DFT results

| compound | symmetry | system | functional | remark | result | measured |
|---|---|---|---|---|---|---|
| Pt2Si3 | P63/mmc | +1% uniaxial strain along [11-20] | GGA-PBEsol | doubtful: two programs disagree under PBEsol | refractive index at 193 nm 2.099 | - |
| PdAu₂Zn₂ | R-3m, no. 166 | - | GGA-PBEsol | doubtful: two programs disagree under PBEsol | refractive index at 193 nm 1.472 | - |
| Tl₂Al₂Se₃S | Pm, no. 6 | - | HSE06 | doubtful | refractive index at 193 nm 2.124 | - |
| SbF₃ (antimony trifluoride) | P6₃/mmc, no. 194 | - | GGA-PBEsol | doubtful: two programs disagree under PBEsol | refractive index at 193 nm 2.183 | SbF3 (Ama2): refractive index = 1.667 (at 589 nm, greatest principal value) |
| Ca₃IrO₆ | Fm-3m, no. 225 | - | r²SCAN | - | refractive index at 193 nm 3.242; extinction coefficient at 193 nm 0.980 | - |
| AuZn₂Ga | P4/mmm, no. 123 | - | GGA-PBEsol | doubtful: two programs disagree under PBEsol | refractive index at 193 nm 0.772 | - |
| YAu4Ag2 | I4/mmm | - | r²SCAN | doubtful: two programs disagree under PBEsol | refractive index at 193 nm 1.045 | - |
| K₂PdF₃Cl | Amm2, no. 38 | - | HSE06 | doubtful: two programs disagree under PBEsol | refractive index at 193 nm 2.045 | - |
| H4NiO2I2 | Pmna | at 2.5 GPa | GW (G₀W₀@r2SCAN) | doubtful | refractive index at 193 nm 1.879 | - |
| Sr2Pt4Si3 | I-4m2 | -3% biaxial strain in the (100) plane | r²SCAN | - | refractive index at 193 nm 1.548; extinction coefficient at 193 nm 1.623 | - |
| Cs₃InF₆ | I4/mmm, no. 139 | - | r²SCAN | doubtful: two programs disagree under PBEsol | refractive index at 193 nm 1.733 | - |
| Ti4TaGe5 | P4/mmm | - | GGA-PBEsol | doubtful | refractive index at 193 nm 1.526 | - |